First-principles data

| formula | theory | remark | result |
|---|---|---|---|
| zincblende Si0.5Ge0.5 | MACE-MPA-0 (machine-learned potential) | - | V/N 22 A^3/atom |
| B2 PdAl | r2SCAN | without LO-TO splitting | highest-frequency Γ mode without LO–TO splitting 239 cm-1 |